r2SCAN run on LaPtNiZn in R3m finished: N(E) within ~0.2 eV of EF = 0.480 states/eV per atom, average vF = 4.436 10⁵ m/s, polarization-averaged intraband plasma energy = 4.105 eV, in-plane Drude plasma frequency = 4.526 eV, c-axis unscreened plasma energy = 3.096 eV, direction-averaged ρλ = 16.59 10⁻¹⁶ Ω m²
AM05 run on IrRuCu₂Al₄ in P3m1 finished: N(E) within ~0.2 eV of EF = 0.451 states/eV per atom